Calculated properties

Calculations on a phosphorus dopant on an oxygen site in bixbyite diindium trioxide [Ia-3] (charge +2, spin 1/2, about C1 symmetry, nucleus: In with 5 O at 2.11 to 2.23 Å and 1 P at 2.74 Å, 2.74 Å from the atom with the most spin) with PBEsol on HSE06 geometries (remark: this charge is never the stable one; the isotropic part lacks core polarization) yield a Fermi contact hyperfine parameter a of ¹¹⁵In of 47.7 MHz and an anisotropic ¹¹⁵In hyperfine interaction constant b (A∥ = a + 2b) of 19.9 MHz.
With DD-PBE0 on HSE06 geometries, we obtain for a hydrogen interstitial defect in indium monophosphide (charge 0, spin 1/2, about C3v symmetry, nucleus: In with 4 P at 2.54 to 2.57 Å and 1 H at 2.77 Å, 4.22 Å from the atom with the most spin, mean of 3 alike) (remark: this charge is never the stable one; the isotropic part lacks core polarization) a Fermi contact hyperfine parameter a of ¹¹⁵In of 199 MHz and an anisotropic ¹¹⁵In hyperfine interaction constant b (A∥ = a + 2b) of 5.24 MHz.
Calculations on the vacancy–nitrogen complex (V(In)–N(O)) in indium gallium zinc oxide [P2/m] (Ga and Zn ordered in rows, charge +1, spin 1/2, on the In site with 6 O at a mean 2.19 Å and the O site with 1 Ga and 3 In at a mean 2.15 Å, about C1 symmetry, nucleus: In with 6 O at 2.11 to 2.46 Å, 2.85 Å from the atom with the most spin) with HSE06 (remark: the isotropic part lacks core polarization) yield a Fermi contact hyperfine parameter a of ¹¹⁵In of 70.3 MHz and an anisotropic ¹¹⁵In hyperfine interaction constant b (A∥ = a + 2b) of 4.32 MHz.